Conduction electrons in BaAs$_{2}$P (C2/m, monoclinic) was studied in r2SCAN with spin–orbit coupling (remark: The undoped crystal's own electrons and holes change the coefficient by 10 μV/K or more up to 10¹⁸ per cm³ at 600 K and up to 10¹⁹ at 900 K, and the second set's often at heavier doping and lower temperature too. Those values hang on the gap, and on giving electrons and holes the same relaxation time. r2SCAN usually makes a gap too narrow. HSE06 gives these bands a gap of 0.91 eV), where its thermoelectric power at 600 K and a carrier density of 1e+18 cm⁻³ equals -508 uV/K, its thermoelectric power at 600 K and a carrier density of 1e+19 cm⁻³ equals -328 uV/K, its thermoelectric power at 600 K and a carrier density of 1e+20 cm⁻³ equals -146 uV/K and its thermoelectric power at 600 K and a carrier density of 1e+21 cm⁻³ equals -66 uV/K.